DFT results

tetragonal Sr₂GaO₃Cl (space group P4/nmm, No. 129) by DFT (r2SCAN) → mean net atomic charge of Sr from Bader analysis 1.60 e, mean net atomic charge of Ga from Bader analysis 1.91 e, mean net atomic charge of O from Bader analysis -1.43 e, mean net atomic charge of Cl from Bader analysis -0.81 e
cubic Y₂AuIn (space group Fm3̄m, No. 225) by DFT (r2SCAN) → partial DOS of Y 4d states at EF per eV and Y atom 0.74, partial DOS of Au 5d states at EF per eV and Au atom 0.088, partial DOS of In 5s states at EF per eV and In atom 0.025, partial DOS of In 5p states at EF per eV and In atom 0.19